Simulation summary

## vacant O site near the interface of SiO2 on the (110) surface of Si0.75Ge0.25 strained to Si, 3.4 Å from interface 2 in a-SiO2, coordinated by 2 Si
HSE06 results
remark: one site in one model; a metastable level; the carrier is trapped on other atoms nearby; its rebonding leaves an atom further out short of a bond; this method missed its lab check
+2/+1 trap level above the Si0.75Ge0.25 valence band edge: 0.18 eV
E_CBM(Si0.75Ge0.25) − ε(+2/+1): 0.72 eV
+2/+1 trap level above the valence band edge of amorphous SiO2: 4.04 eV
thermodynamic transition level (+2/+1), energy below the conduction band minimum of amorphous SiO2: 3.43 eV